DFT results

Within r²SCAN, Zn₂GdCaGe₂ (space group P3̄m1, no. 164) is found to have a shear modulus G of 49.9 GPa and a Young modulus of 120 GPa.
Within r²SCAN, V₂NaRbO₆ (space group P1̄, no. 2) is found to have a shear modulus G of 11.4 GPa and a Young modulus of 30 GPa.